Simulation summary

Y2Ir5InGa2 (P4/mbm, tetragonal) | r²SCAN | R(450 nm) 48 % | R(550 nm) 56 % | R(633 nm) 57 % | R(650 nm) 58 %
Pt5Cu2Au (Pbam, orthorhombic) | r²SCAN | R(450 nm) 68 % | R(550 nm) 71 % | R(633 nm) 71 % | R(650 nm) 72 %